Calculations on a (1 0 0)-oriented tetragonal GaAl4As5 surface (I-4m2) (4.0-Å-thick slab) with vdW-DF3-opt2 (remark: doubtful: it includes the strain energy of another functional's geometry) yield an E_surf of 0.72 J/m2.
Calculations on a Li-on-Pd substitution in cubic PdAl2 (Fm-3m) (1 out of 8) with AM05 (remark: doubtful: it includes the strain energy of another functional's geometry) yield a ΔE_sub of 2.60 eV.
With AM05, we obtain for YZr2Cu9 (R-3m) a DOS within ~0.4 eV of EF of 0.709 states/eV per atom.
Calculations on a (0001)-oriented hexagonal Ga3Bi surface (P63/mmc) (11.5-Å-thick slab) with WC (remark: doubtful) yield a DOS within ~0.2 eV of EF of 0.464 states/eV per atom.
Calculations on RhPt5 (P4/mmm) with DFT-PBEsol yield a formation energy from the elements of -0.01 eV atom⁻¹.
With TASK, we obtain for a neutral Ta vacancy (14-fold site) in TiTa (P4/mmm) (32-atom cell) a DOS within ~0.4 eV of EF of 1.298 states/eV per atom.
Calculations on orthorhombic Sr2Cu2ScAlN2 (Imma) with DFT-PBEsol yield a cell volume per atom of 18.0 Å3/atom.
Calculations on a film with its surfaces parallel to the (001) planes of Mn4Al3 (parent-cubic {100} orientation, thickness of about 10 Å, with replacement of the outermost aluminum by gallium) with DFT-PBEsol yield a DOS within ~0.2 eV of EF of 1.019 states/eV per atom, a spin polarisation of the electronic states near the Fermi level of 22.83 % and a highest spin magnetic moment among all atomic sites of 0.998 Bohr magnetons.